[r2SCAN ΔSCF on r2SCAN+rVV10 geometries] hydroxylated monoclinic HfO2 (001) facet with 7.6 μ-OH groups per nm², C atom (in C6H17HfN2O; bonded to 3 H and N; one of 2 alike) of the adsorbed product of the step O-Hf(NEtMe)3* + H2O → O-Hf(NEtMe)2(OH)* + HNEtMe (earlier: Hf(NEtMe)4 binds at O-H and loses NEtMe as HNEtMe), surface concentration Γ = 0.95 nm⁻² (remark: not checked against measurements; the product may have lower forms): E_B(C 1s) − E_B(C 1s of C bonded to 3 H and one N in gaseous TEMAH) = -0.46 eV, carbon 1s chemical shift (initial-state part only) vs. C bonded to 3 H and N in gas-phase tetrakis(ethylmethylamino)hafnium = 0.22 eV, final-state contribution to the C 1s core-level shift relative to C bonded to 3 H and N in gas-phase Hf(NEtMe)4 = -0.68 eV
[PBEsol ΔSCF on r2SCAN+rVV10 geometries] low-cristobalite SiO2 (101) facet terminated by single silanols at 4.9/nm², C atom (bonded to 3 H and Al) of intact adsorbed AlMeCl2, surface concentration Γ = 0.61 nm⁻² (remark: not checked against measurements): core-level C 1s binding-energy shift (relative to C bonded to 3 H and Al in gaseous AlMeCl2) = -1.37 eV
[PBEsol ΔSCF on r2SCAN+rVV10 geometries] (2×1)-reconstructed Si(100) surface with each dimer atom capped by one Cl, C atom (bonded to 2 H and 2 C; one of 2 alike) of intact adsorbed BuNH2, surface concentration Γ = 0.85 nm⁻² (remark: not checked against measurements): core-level C 1s binding-energy shift (relative to C bonded to 2 H and 2 C in gaseous BuNH2, 1.52 and 1.52 Å from its heavy neighbours) = 0.17 eV
[r2SCAN ΔSCF on r2SCAN+rVV10 geometries] 1 ML H(fcc)/Ru(0001), C atom (in C9H24NO3Si, which has no bond to the surface; bonded to 3 H and C; one of 3 alike) of reacted (3-aminopropyl)triethoxysilane (turned into C9H24NO3Si (with H from the slab, with no bond to the surface)), surface concentration Γ = 0.63 nm⁻² (remark: not checked against measurements; other products may be lower; the hole is probably overscreened in this small cell): core-level C 1s binding-energy shift (relative to C bonded to 3 H and C in gaseous APTES, after adding the adsorbate-free surface's work function) = 0.10 eV, final-state (screening) part of the C 1s shift (relative to C bonded to 3 H and C in gaseous APTES, after adding the adsorbate-free surface's work function) = -1.47 eV
[RPBE ΔSCF on r2SCAN+rVV10 geometries] pristine molybdenum (110) substrate, C atom (in C4H10AlO; bonded to 3 H and C; 3.7 Å above the adsorbate-free surface's top heavy atom) of reacted AlMe2(OiPr) (split into C4H10AlO (on Mo) and CH3 (on Mo)), surface concentration Γ = 0.89 nm⁻² (remark: not checked against measurements; other products may be lower): core-level C 1s binding-energy shift (relative to C bonded to 3 H and C in gaseous AlMe2(OiPr), after adding the adsorbate-free surface's work function) = -0.61 eV
[r2SCAN ΔSCF on r2SCAN+rVV10 geometries] non-crystalline Al2O3 carrying 7.2 fluorine atoms per nm² of surface, C atom (bonded to 2 H, C and Al; one of 2 alike) of intact adsorbed AlEt3, surface concentration Γ = 0.90 nm⁻² (remark: not checked against measurements; one small patch, and a learned potential made the glass; the surface is metastable, as it has a lower form; partly dissociated, with a bond stretched by over 18%; a bond of the surface opens): ΔBE(C 1s) vs. C bonded to 2 H, C and Al in AlEt3(g) = 0.25 eV, initial-state part of the C 1s shift (relative to C bonded to 2 H, C and Al in gaseous AlEt3) = 1.00 eV, final-state (screening) part of the C 1s shift (relative to C bonded to 2 H, C and Al in gaseous AlEt3) = -0.75 eV